Relaxed structures from a DFT study of HCHO adsorbed on Ir(111) precovered with 7.8 CO per nm²

They can include metastable forms and reference structures, such as a clean host or a free molecule. Learned potentials proposed many of the starting structures, and made any amorphous part.

A slab (C9H2Ir96O9), relaxed in rev-vdW-DF2 with the first 64 atoms held:
116
Lattice="10.9144 0 0 -5.4572 9.4522 0 0 0 27.5" pbc="T T F"
Ir 1.364 0.788 6
Ir 4.093 0.788 6
Ir 6.822 0.788 6
Ir 9.55 0.788 6
Ir 0 3.151 6
Ir 2.729 3.151 6
Ir 5.457 3.151 6
Ir 8.186 3.151 6
Ir -1.364 5.514 6
Ir 1.364 5.514 6
Ir 4.093 5.514 6
Ir 6.822 5.514 6
Ir -2.729 7.877 6
Ir 0 7.877 6
Ir 2.729 7.877 6
Ir 5.457 7.877 6
Ir 0 0 8.228
Ir 2.729 0 8.228
Ir 5.457 0 8.228
Ir 8.186 0 8.228
Ir -1.364 2.363 8.228
Ir 1.364 2.363 8.228
Ir 4.093 2.363 8.228
Ir 6.822 2.363 8.228
Ir -2.729 4.726 8.228
Ir 0 4.726 8.228
Ir 2.729 4.726 8.228
Ir 5.457 4.726 8.228
Ir -4.093 7.089 8.228
Ir -1.364 7.089 8.228
Ir 1.364 7.089 8.228
Ir 4.093 7.089 8.228
Ir 0 1.575 10.456
Ir 2.729 1.575 10.456
Ir 5.457 1.575 10.456
Ir 8.186 1.575 10.456
Ir -1.364 3.938 10.456
Ir 1.364 3.938 10.456
Ir 4.093 3.938 10.456
Ir 6.822 3.938 10.456
Ir -2.729 6.301 10.456
Ir 0 6.301 10.456
Ir 2.729 6.301 10.456
Ir 5.457 6.301 10.456
Ir -4.093 8.665 10.456
Ir -1.364 8.665 10.456
Ir 1.364 8.665 10.456
Ir 4.093 8.665 10.456
Ir 1.364 0.788 12.684
Ir 4.093 0.788 12.684
Ir 6.822 0.788 12.684
Ir 9.55 0.788 12.684
Ir 0 3.151 12.684
Ir 2.729 3.151 12.684
Ir 5.457 3.151 12.684
Ir 8.186 3.151 12.684
Ir -1.364 5.514 12.684
Ir 1.364 5.514 12.684
Ir 4.093 5.514 12.684
Ir 6.822 5.514 12.684
Ir -2.729 7.877 12.684
Ir 0 7.877 12.684
Ir 2.729 7.877 12.684
Ir 5.457 7.877 12.684
Ir 8.19 0.005 14.884
Ir 1.359 2.356 14.884
Ir 4.104 2.356 14.882
Ir 6.843 2.369 14.915
Ir 9.536 2.368 14.913
Ir -0.002 4.724 14.949
Ir 2.732 4.727 14.854
Ir 5.47 4.723 14.946
Ir 1.345 7.085 14.874
Ir 4.114 7.088 14.875
Ir -5.44 9.447 14.876
Ir -2.724 9.424 14.922
Ir -0.009 9.444 14.879
Ir -2.723 4.719 14.957
Ir -4.08 7.079 14.952
Ir -1.367 7.079 14.951
Ir 0.01 1.564 17.03
Ir 5.465 1.564 17.028
Ir 2.736 6.343 17.006
Ir 1.386 8.664 17.022
Ir 4.09 8.661 17.024
Ir 2.741 1.603 17.115
Ir 1.429 3.945 17.071
Ir 4.054 3.952 17.063
Ir -2.721 6.299 17.237
Ir 8.198 1.508 17.298
Ir -1.315 3.9 17.272
Ir 6.792 3.899 17.287
Ir 0.08 6.312 17.3
Ir 5.401 6.315 17.294
Ir -4.12 8.71 17.283
Ir -1.32 8.706 17.284
O 2.731 3.768 18.823
C 8.206 1.12 19.107
C 2.74 2.381 19.092
C -1.075 3.699 19.095
C 6.566 3.698 19.108
C -2.712 6.299 19.089
C 0.449 6.333 19.112
C 5.042 6.336 19.109
C -4.286 8.958 19.105
C -1.144 8.957 19.103
H 1.83 2.1 19.645
H 3.654 2.114 19.644
O 8.213 0.849 20.231
O -0.904 3.558 20.23
O 6.401 3.554 20.245
O -2.708 6.3 20.245
O 0.704 6.344 20.239
O 4.796 6.346 20.238
O -4.392 9.134 20.244
O -1.03 9.135 20.241

A slab (C9H2Ir96O9), relaxed in rev-vdW-DF2 with the first 64 atoms held:
116
Lattice="10.9144 0 0 -5.4572 9.4522 0 0 0 27.5" pbc="T T F"
Ir 1.364 0.788 6
Ir 4.093 0.788 6
Ir 6.822 0.788 6
Ir 9.55 0.788 6
Ir 0 3.151 6
Ir 2.729 3.151 6
Ir 5.457 3.151 6
Ir 8.186 3.151 6
Ir -1.364 5.514 6
Ir 1.364 5.514 6
Ir 4.093 5.514 6
Ir 6.822 5.514 6
Ir -2.729 7.877 6
Ir 0 7.877 6
Ir 2.729 7.877 6
Ir 5.457 7.877 6
Ir 0 0 8.228
Ir 2.729 0 8.228
Ir 5.457 0 8.228
Ir 8.186 0 8.228
Ir -1.364 2.363 8.228
Ir 1.364 2.363 8.228
Ir 4.093 2.363 8.228
Ir 6.822 2.363 8.228
Ir -2.729 4.726 8.228
Ir 0 4.726 8.228
Ir 2.729 4.726 8.228
Ir 5.457 4.726 8.228
Ir -4.093 7.089 8.228
Ir -1.364 7.089 8.228
Ir 1.364 7.089 8.228
Ir 4.093 7.089 8.228
Ir 0 1.575 10.456
Ir 2.729 1.575 10.456
Ir 5.457 1.575 10.456
Ir 8.186 1.575 10.456
Ir -1.364 3.938 10.456
Ir 1.364 3.938 10.456
Ir 4.093 3.938 10.456
Ir 6.822 3.938 10.456
Ir -2.729 6.301 10.456
Ir 0 6.301 10.456
Ir 2.729 6.301 10.456
Ir 5.457 6.301 10.456
Ir -4.093 8.665 10.456
Ir -1.364 8.665 10.456
Ir 1.364 8.665 10.456
Ir 4.093 8.665 10.456
Ir 1.364 0.788 12.684
Ir 4.093 0.788 12.684
Ir 6.822 0.788 12.684
Ir 9.55 0.788 12.684
Ir 0 3.151 12.684
Ir 2.729 3.151 12.684
Ir 5.457 3.151 12.684
Ir 8.186 3.151 12.684
Ir -1.364 5.514 12.684
Ir 1.364 5.514 12.684
Ir 4.093 5.514 12.684
Ir 6.822 5.514 12.684
Ir -2.729 7.877 12.684
Ir 0 7.877 12.684
Ir 2.729 7.877 12.684
Ir 5.457 7.877 12.684
Ir 8.198 0.002 14.883
Ir 1.367 2.349 14.88
Ir 4.102 2.36 14.884
Ir 6.844 2.37 14.911
Ir 9.539 2.368 14.911
Ir 0.008 4.708 14.929
Ir 2.742 4.741 14.878
Ir -4.083 7.078 14.944
Ir -1.379 7.084 14.907
Ir 1.355 7.083 14.877
Ir 4.099 7.078 14.904
Ir -5.446 9.438 14.882
Ir -2.724 9.419 14.925
Ir -0.006 9.45 14.878
Ir 5.461 4.724 14.951
Ir 8.184 4.711 14.954
Ir 0.015 1.569 17.033
Ir 5.467 1.563 17.027
Ir 0.012 6.31 17.036
Ir 1.366 8.681 17.02
Ir 4.099 8.675 17.025
Ir 2.742 1.588 17.098
Ir 1.417 3.95 17.076
Ir 4.055 3.943 17.078
Ir -2.697 6.298 17.24
Ir 2.683 6.36 17.244
Ir 8.206 1.519 17.291
Ir -1.293 3.917 17.293
Ir 6.795 3.897 17.286
Ir 5.426 6.312 17.269
Ir -4.11 8.712 17.286
Ir -1.308 8.689 17.296
O 2.759 3.698 18.831
C 8.271 1.151 19.103
C 2.752 2.313 19.087
C 6.613 3.673 19.109
C -0.953 3.792 19.105
C -2.597 6.285 19.088
C 5.275 6.328 19.11
C 2.327 6.455 19.064
C -1.009 8.838 19.111
C -4.218 8.948 19.112
H 1.84 2.043 19.639
H 3.665 2.024 19.632
O 8.324 0.891 20.229
O 6.483 3.511 20.248
O -0.71 3.692 20.232
O -2.542 6.274 20.243
O 2.07 6.54 20.187
O -0.812 8.966 20.244
O 5.171 6.335 20.261
O -4.273 9.119 20.256

A slab (C9H2Ir96O9), relaxed in rev-vdW-DF2 with the first 64 atoms held:
116
Lattice="10.9144 0 0 -5.4572 9.4522 0 0 0 27.5" pbc="T T F"
Ir 1.364 0.788 6
Ir 4.093 0.788 6
Ir 6.822 0.788 6
Ir 9.55 0.788 6
Ir 0 3.151 6
Ir 2.729 3.151 6
Ir 5.457 3.151 6
Ir 8.186 3.151 6
Ir -1.364 5.514 6
Ir 1.364 5.514 6
Ir 4.093 5.514 6
Ir 6.822 5.514 6
Ir -2.729 7.877 6
Ir 0 7.877 6
Ir 2.729 7.877 6
Ir 5.457 7.877 6
Ir 0 0 8.228
Ir 2.729 0 8.228
Ir 5.457 0 8.228
Ir 8.186 0 8.228
Ir -1.364 2.363 8.228
Ir 1.364 2.363 8.228
Ir 4.093 2.363 8.228
Ir 6.822 2.363 8.228
Ir -2.729 4.726 8.228
Ir 0 4.726 8.228
Ir 2.729 4.726 8.228
Ir 5.457 4.726 8.228
Ir -4.093 7.089 8.228
Ir -1.364 7.089 8.228
Ir 1.364 7.089 8.228
Ir 4.093 7.089 8.228
Ir 0 1.575 10.456
Ir 2.729 1.575 10.456
Ir 5.457 1.575 10.456
Ir 8.186 1.575 10.456
Ir -1.364 3.938 10.456
Ir 1.364 3.938 10.456
Ir 4.093 3.938 10.456
Ir 6.822 3.938 10.456
Ir -2.729 6.301 10.456
Ir 0 6.301 10.456
Ir 2.729 6.301 10.456
Ir 5.457 6.301 10.456
Ir -4.093 8.665 10.456
Ir -1.364 8.665 10.456
Ir 1.364 8.665 10.456
Ir 4.093 8.665 10.456
Ir 1.364 0.788 12.684
Ir 4.093 0.788 12.684
Ir 6.822 0.788 12.684
Ir 9.55 0.788 12.684
Ir 0 3.151 12.684
Ir 2.729 3.151 12.684
Ir 5.457 3.151 12.684
Ir 8.186 3.151 12.684
Ir -1.364 5.514 12.684
Ir 1.364 5.514 12.684
Ir 4.093 5.514 12.684
Ir 6.822 5.514 12.684
Ir -2.729 7.877 12.684
Ir 0 7.877 12.684
Ir 2.729 7.877 12.684
Ir 5.457 7.877 12.684
Ir 2.746 0.006 14.905
Ir 5.446 0.003 14.909
Ir -1.365 2.374 14.881
Ir 1.391 2.383 14.908
Ir 6.81 2.369 14.904
Ir 0.009 4.725 14.884
Ir 2.743 4.721 14.948
Ir 8.176 4.717 14.895
Ir -1.369 7.094 14.878
Ir 1.383 7.091 14.878
Ir 4.098 7.08 14.949
Ir 6.812 7.071 14.884
Ir 2.73 9.448 14.884
Ir 5.461 9.436 14.877
Ir 4.106 2.352 14.961
Ir 5.455 4.717 14.954
Ir -0.005 1.553 17.007
Ir 8.22 1.579 17.028
Ir -2.697 6.291 17.028
Ir -0.01 6.315 17.007
Ir -4.087 8.652 17.026
Ir 1.373 8.655 17.037
Ir 1.331 3.92 17.099
Ir -1.305 3.924 17.168
Ir 4.097 3.93 17.25
Ir 2.687 1.542 17.285
Ir 5.503 1.534 17.268
Ir 6.895 3.933 17.27
Ir 2.682 6.322 17.27
Ir 5.504 6.328 17.277
Ir -1.364 8.601 17.289
Ir 4.094 8.714 17.298
C 5.716 1.324 19.094
C 2.403 1.396 19.109
O 0.877 3.898 19.059
C 4.044 3.92 19.101
C 7.223 3.924 19.089
C 2.39 6.443 19.097
C 5.69 6.521 19.107
C -1.387 8.223 19.099
C 4.064 9.091 19.108
C -0.499 3.964 19.159
H -0.832 4.914 19.619
H -0.908 3.094 19.704
O 5.846 1.177 20.234
O 2.225 1.268 20.243
O 7.436 3.928 20.226
O 2.208 6.552 20.233
O 5.807 6.656 20.249
O -1.407 7.95 20.223
O 4.037 9.349 20.235
O 4.024 3.912 20.255

A slab (C9H2Ir96O9), relaxed in rev-vdW-DF2 with the first 64 atoms held:
116
Lattice="10.9144 0 0 -5.4572 9.4522 0 0 0 27.5" pbc="T T F"
Ir 1.364 0.788 6
Ir 4.093 0.788 6
Ir 6.822 0.788 6
Ir 9.55 0.788 6
Ir 0 3.151 6
Ir 2.729 3.151 6
Ir 5.457 3.151 6
Ir 8.186 3.151 6
Ir -1.364 5.514 6
Ir 1.364 5.514 6
Ir 4.093 5.514 6
Ir 6.822 5.514 6
Ir -2.729 7.877 6
Ir 0 7.877 6
Ir 2.729 7.877 6
Ir 5.457 7.877 6
Ir 0 0 8.228
Ir 2.729 0 8.228
Ir 5.457 0 8.228
Ir 8.186 0 8.228
Ir -1.364 2.363 8.228
Ir 1.364 2.363 8.228
Ir 4.093 2.363 8.228
Ir 6.822 2.363 8.228
Ir -2.729 4.726 8.228
Ir 0 4.726 8.228
Ir 2.729 4.726 8.228
Ir 5.457 4.726 8.228
Ir -4.093 7.089 8.228
Ir -1.364 7.089 8.228
Ir 1.364 7.089 8.228
Ir 4.093 7.089 8.228
Ir 0 1.575 10.456
Ir 2.729 1.575 10.456
Ir 5.457 1.575 10.456
Ir 8.186 1.575 10.456
Ir -1.364 3.938 10.456
Ir 1.364 3.938 10.456
Ir 4.093 3.938 10.456
Ir 6.822 3.938 10.456
Ir -2.729 6.301 10.456
Ir 0 6.301 10.456
Ir 2.729 6.301 10.456
Ir 5.457 6.301 10.456
Ir -4.093 8.665 10.456
Ir -1.364 8.665 10.456
Ir 1.364 8.665 10.456
Ir 4.093 8.665 10.456
Ir 1.364 0.788 12.684
Ir 4.093 0.788 12.684
Ir 6.822 0.788 12.684
Ir 9.55 0.788 12.684
Ir 0 3.151 12.684
Ir 2.729 3.151 12.684
Ir 5.457 3.151 12.684
Ir 8.186 3.151 12.684
Ir -1.364 5.514 12.684
Ir 1.364 5.514 12.684
Ir 4.093 5.514 12.684
Ir 6.822 5.514 12.684
Ir -2.729 7.877 12.684
Ir 0 7.877 12.684
Ir 2.729 7.877 12.684
Ir 5.457 7.877 12.684
Ir -1.347 2.346 14.886
Ir 1.377 2.362 14.895
Ir 4.117 2.373 14.905
Ir 6.813 2.367 14.907
Ir 0.03 4.738 14.911
Ir 2.743 4.729 14.937
Ir 8.173 4.723 14.876
Ir -1.364 7.078 14.88
Ir 1.373 7.068 14.904
Ir 6.802 7.093 14.902
Ir -2.729 9.449 14.882
Ir 2.738 9.436 14.884
Ir 5.464 9.435 14.945
Ir 0.014 9.451 14.884
Ir 5.458 4.716 14.951
Ir 4.103 7.08 14.951
Ir 2.761 1.561 17.02
Ir 8.21 1.57 17.035
Ir -1.373 3.943 17.006
Ir -2.715 6.293 17.024
Ir -1.35 8.662 17.019
Ir 1.366 8.658 17.026
Ir -0.001 1.615 17.104
Ir 1.325 3.902 17.158
Ir 5.493 6.304 17.241
Ir 5.484 1.509 17.285
Ir 4.079 3.896 17.27
Ir 6.889 3.914 17.293
Ir -0.049 6.309 17.294
Ir 2.7 6.303 17.256
Ir -4.027 8.684 17.272
Ir 4.073 8.707 17.293
O 0.397 1.932 19.049
C 5.559 1.125 19.095
C 4.065 3.718 19.104
C 7.253 3.806 19.103
C 2.553 6.298 19.099
C 5.606 6.332 19.088
C -0.405 6.453 19.1
C -3.692 8.84 19.089
C 3.964 8.995 19.119
C 0.802 3.244 19.152
H -0.035 3.89 19.484
H 1.667 3.348 19.826
O 5.62 0.854 20.217
O 7.496 3.725 20.231
O 5.672 6.351 20.242
O -0.663 6.543 20.225
O -3.456 8.941 20.215
O 4.068 3.596 20.255
O 2.455 6.286 20.25
O 3.9 9.191 20.255

A slab (C9H2Ir96O9), relaxed in rev-vdW-DF2 with the first 64 atoms held:
116
Lattice="10.9144 0 0 -5.4572 9.4522 0 0 0 27.5" pbc="T T F"
Ir 1.364 0.788 6
Ir 4.093 0.788 6
Ir 6.822 0.788 6
Ir 9.55 0.788 6
Ir 0 3.151 6
Ir 2.729 3.151 6
Ir 5.457 3.151 6
Ir 8.186 3.151 6
Ir -1.364 5.514 6
Ir 1.364 5.514 6
Ir 4.093 5.514 6
Ir 6.822 5.514 6
Ir -2.729 7.877 6
Ir 0 7.877 6
Ir 2.729 7.877 6
Ir 5.457 7.877 6
Ir 0 0 8.228
Ir 2.729 0 8.228
Ir 5.457 0 8.228
Ir 8.186 0 8.228
Ir -1.364 2.363 8.228
Ir 1.364 2.363 8.228
Ir 4.093 2.363 8.228
Ir 6.822 2.363 8.228
Ir -2.729 4.726 8.228
Ir 0 4.726 8.228
Ir 2.729 4.726 8.228
Ir 5.457 4.726 8.228
Ir -4.093 7.089 8.228
Ir -1.364 7.089 8.228
Ir 1.364 7.089 8.228
Ir 4.093 7.089 8.228
Ir 0 1.575 10.456
Ir 2.729 1.575 10.456
Ir 5.457 1.575 10.456
Ir 8.186 1.575 10.456
Ir -1.364 3.938 10.456
Ir 1.364 3.938 10.456
Ir 4.093 3.938 10.456
Ir 6.822 3.938 10.456
Ir -2.729 6.301 10.456
Ir 0 6.301 10.456
Ir 2.729 6.301 10.456
Ir 5.457 6.301 10.456
Ir -4.093 8.665 10.456
Ir -1.364 8.665 10.456
Ir 1.364 8.665 10.456
Ir 4.093 8.665 10.456
Ir 1.364 0.788 12.684
Ir 4.093 0.788 12.684
Ir 6.822 0.788 12.684
Ir 9.55 0.788 12.684
Ir 0 3.151 12.684
Ir 2.729 3.151 12.684
Ir 5.457 3.151 12.684
Ir 8.186 3.151 12.684
Ir -1.364 5.514 12.684
Ir 1.364 5.514 12.684
Ir 4.093 5.514 12.684
Ir 6.822 5.514 12.684
Ir -2.729 7.877 12.684
Ir 0 7.877 12.684
Ir 2.729 7.877 12.684
Ir 5.457 7.877 12.684
Ir 0.014 0.004 14.898
Ir 2.712 0.003 14.912
Ir -1.355 2.378 14.908
Ir 1.341 2.366 14.928
Ir 4.076 2.361 14.88
Ir 6.813 2.365 14.935
Ir -2.725 4.72 14.901
Ir 0.009 4.729 14.946
Ir 2.708 4.736 14.901
Ir 5.455 4.717 14.881
Ir -4.076 7.089 14.886
Ir -1.348 7.106 14.931
Ir 4.089 7.084 14.881
Ir 0.011 9.44 14.875
Ir 2.74 9.45 14.885
Ir 1.374 7.08 14.953
Ir 8.201 1.567 17.037
Ir 4.11 3.927 17.022
Ir -2.73 6.291 17.037
Ir 5.483 6.287 17.023
Ir 4.126 8.649 17.025
Ir 5.469 1.537 17.068
Ir 2.749 1.574 17.096
Ir -1.328 8.691 17.093
Ir 1.437 8.68 17.245
Ir -0.008 1.527 17.285
Ir -1.392 3.932 17.259
Ir 1.403 3.919 17.255
Ir 6.777 3.925 17.304
Ir -0.014 6.328 17.279
Ir 2.812 6.294 17.294
Ir -4.07 8.601 17.283
O 4.576 0.554 18.831
C -0.161 1.292 19.109
C 3.424 1.324 19.082
C 1.536 3.831 19.093
C -1.535 3.926 19.101
C 6.427 3.938 19.116
C 3.175 6.333 19.107
C -0.128 6.524 19.114
C -4.028 8.195 19.084
C 1.626 9.003 19.065
H 3.713 2.276 19.554
H 2.71 0.771 19.708
O -0.254 1.122 20.25
O 1.622 3.759 20.245
O 6.16 3.929 20.242
O 3.42 6.371 20.237
O -3.987 7.908 20.205
O 1.79 9.201 20.191
O -1.624 3.924 20.253
O -0.193 6.676 20.258

A slab (C8Ir96O8), relaxed in rev-vdW-DF2 with the first 64 atoms held:
112
Lattice="10.9144 0 0 -5.4572 9.4522 0 0 0 27.5" pbc="T T F"
Ir 1.364 0.788 6
Ir 4.093 0.788 6
Ir 6.822 0.788 6
Ir 9.55 0.788 6
Ir 0 3.151 6
Ir 2.729 3.151 6
Ir 5.457 3.151 6
Ir 8.186 3.151 6
Ir -1.364 5.514 6
Ir 1.364 5.514 6
Ir 4.093 5.514 6
Ir 6.822 5.514 6
Ir -2.729 7.877 6
Ir 0 7.877 6
Ir 2.729 7.877 6
Ir 5.457 7.877 6
Ir 0 0 8.228
Ir 2.729 0 8.228
Ir 5.457 0 8.228
Ir 8.186 0 8.228
Ir -1.364 2.363 8.228
Ir 1.364 2.363 8.228
Ir 4.093 2.363 8.228
Ir 6.822 2.363 8.228
Ir -2.729 4.726 8.228
Ir 0 4.726 8.228
Ir 2.729 4.726 8.228
Ir 5.457 4.726 8.228
Ir -4.093 7.089 8.228
Ir -1.364 7.089 8.228
Ir 1.364 7.089 8.228
Ir 4.093 7.089 8.228
Ir 0 1.575 10.456
Ir 2.729 1.575 10.456
Ir 5.457 1.575 10.456
Ir 8.186 1.575 10.456
Ir -1.364 3.938 10.456
Ir 1.364 3.938 10.456
Ir 4.093 3.938 10.456
Ir 6.822 3.938 10.456
Ir -2.729 6.301 10.456
Ir 0 6.301 10.456
Ir 2.729 6.301 10.456
Ir 5.457 6.301 10.456
Ir -4.093 8.665 10.456
Ir -1.364 8.665 10.456
Ir 1.364 8.665 10.456
Ir 4.093 8.665 10.456
Ir 1.364 0.788 12.684
Ir 4.093 0.788 12.684
Ir 6.822 0.788 12.684
Ir 9.55 0.788 12.684
Ir 0 3.151 12.684
Ir 2.729 3.151 12.684
Ir 5.457 3.151 12.684
Ir 8.186 3.151 12.684
Ir -1.364 5.514 12.684
Ir 1.364 5.514 12.684
Ir 4.093 5.514 12.684
Ir 6.822 5.514 12.684
Ir -2.729 7.877 12.684
Ir 0 7.877 12.684
Ir 2.729 7.877 12.684
Ir 5.457 7.877 12.684
Ir 2.745 0.003 14.913
Ir 5.446 0 14.913
Ir 1.395 2.356 14.891
Ir 6.803 2.367 14.906
Ir 9.543 2.352 14.869
Ir 0.017 4.725 14.88
Ir 2.762 4.728 14.913
Ir 8.166 4.721 14.882
Ir -1.366 7.096 14.885
Ir 1.383 7.097 14.883
Ir 6.812 7.081 14.889
Ir 2.725 9.441 14.884
Ir 5.46 9.433 14.89
Ir 4.106 2.35 14.96
Ir 5.458 4.719 14.954
Ir 4.095 7.08 14.959
Ir -0.012 1.599 17.034
Ir 8.225 1.582 17.03
Ir -1.32 3.932 17.037
Ir 1.333 3.939 17.043
Ir -2.695 6.288 17.03
Ir -0.007 6.265 17.035
Ir -4.086 8.658 17.036
Ir 1.371 8.654 17.04
Ir 4.085 3.934 17.243
Ir 5.503 1.535 17.266
Ir 2.673 1.561 17.295
Ir 6.909 3.933 17.29
Ir 2.678 6.312 17.292
Ir 5.508 6.329 17.282
Ir -1.357 8.597 17.29
Ir 4.102 8.72 17.292
C 5.713 1.331 19.094
C 2.366 1.451 19.115
C 4.07 3.919 19.094
C 7.276 3.92 19.103
C 2.366 6.394 19.113
C 5.699 6.514 19.111
C -1.411 8.251 19.107
C 4.04 9.061 19.11
O 5.844 1.19 20.234
O 4.076 3.909 20.249
O 7.52 3.919 20.233
O 2.167 6.468 20.25
O -1.455 8.013 20.237
O 3.992 9.284 20.243
O 2.164 1.366 20.25
O 5.819 6.643 20.254
